Within DFT (PBEsol), AlHg2Pd (Pm) is found to have an average nearest-neighbor distance around Hg (CN = 10) of 2.987 Å.